Q: What does vdW-DF give for a neutral Pt vacancy (site 2 of 7) in Rh3Pt13 [Amm2] (32-atom cell, Rh-rich) (remark: doubtful: it includes the strain energy of another functional's geometry)?
A: The E_form is 0.27 eV.

Task: estimate the optB86b-vdW result for a neutral Ta interstitial in Hf2Ta2SSe7 [P3m1] (36-atom cell, from the pure elements) (remark: doubtful: it includes the strain energy of another functional's geometry).
Answer: E_form 0.80 eV

Q: What does hybrid DFT (HSE06) give for the point defect V_Al (q = 0) in trigonal Sr₃TiAl₂O₉ [#164] (45-site supercell, all Δμ = 0 relative to the elemental phases) (remark: doubtful: it includes the strain energy of another functional's geometry)?
A: The E_form is 15.56 eV.

Task: estimate the optB86b-vdW result for the point defect Hᵢ (q = 0) in tetragonal LuScCu₂O₂Se₂ [#99] (32-site supercell, all Δμ = 0 relative to the elemental phases) (remark: doubtful: it includes the strain energy of another functional's geometry).
Answer: E_form 1.47 eV

Q: What does r2SCAN+SOC give for a neutral Be vacancy in BeCdHgTe3 [Cm] (36-atom cell, from the pure elements) (remark: doubtful: it includes the strain energy of another functional's geometry)?
A: The E_form is 1.65 eV.

Task: estimate the DFT-PBEsol result for the point defect Sbᵢ (q = 0) in monoclinic InGa₇PSb₇ [#8] (32-site supercell, all Δμ = 0 relative to the elemental phases) (remark: doubtful: it relaxed to a cell whose proportions differ from the given one's by over 8%).
Answer: E_form 2.43 eV

Q: What does DFT (r2SCAN) give for the point defect V_Si (q = 0) in tetragonal CaFe₂Si₂ [#139] (25-site supercell, all Δμ = 0 relative to the elemental phases)?
A: The E_form is 2.28 eV.

Q: What does DFT-PBEsol give for the point defect V_Mo (q = 0) (site 2 of 2) in tetragonal Nb₅Mo₃ [#123] (Nb-rich case, periodic cell with 32 atoms)?
A: The E_form is 2.76 eV.

Q: What does hybrid DFT (HSE06) give for the point defect Fᵢ (q = 0) in monoclinic In₃Ga₃Al₂Sb₈ [#8] (48-site supercell, all Δμ = 0 relative to the elemental phases) (remark: doubtful: it includes the strain energy of another functional's geometry)?
A: The E_form is -2.07 eV.

Q: What does DFT-PBEsol give for the point defect Znᵢ (q = 0) in trigonal Cd₂Zn₄S₃Se₃ [#156] (48-site supercell, all Δμ = 0 relative to the elemental phases) (remark: doubtful)?
A: The E_form is 1.99 eV.

Q: What does r2SCAN+SOC give for a neutral Ar interstitial in LaPt2Zn4 [P42/mnm] (28-atom cell, from the pure elements) (remark: doubtful: it includes the strain energy of another functional's geometry)?
A: The E_form is 5.48 eV.

Q: What does DFT-PBEsol give for the point defect V_O (q = 0) in cubic Cu₆BiO₈ [#225] (30-site supercell, all Δμ = 0 relative to the elemental phases)?
A: The E_form is 2.21 eV.

Q: What does DFT (LDA) give for the point defect Hf_Sb (q = 0) in half-Heusler HfRuSb (24-site supercell, all Δμ = 0 relative to the elemental phases) (remark: doubtful: it includes the strain energy of another functional's geometry)?
A: The E_form is 0.13 eV.

Q: What does DFT (r2SCAN) give for the point defect Nᵢ (q = 0) in monoclinic La₂Ag₃Cu₂ [#12] (28-site supercell, all Δμ = 0 relative to the elemental phases)?
A: The E_form is -1.34 eV.

Q: What does r2SCAN+rVV10 give for a neutral Ni vacancy (next to 8 Ni, 2 Ta and 2 Zn) in TaNi6Zn [P4/mmm] (32-atom cell, from the pure elements) (remark: doubtful: it includes the strain energy of another functional's geometry)?
A: The E_form is 1.87 eV.

Task: estimate the DFT (r2SCAN) result for the point defect V_Te (q = 0) (next to 1 Cd and 3 Mg) in monoclinic Mg₂Cd₃Se₃Te₂ [#8] (30-site supercell, all Δμ = 0 relative to the elemental phases).
Answer: E_form 3.31 eV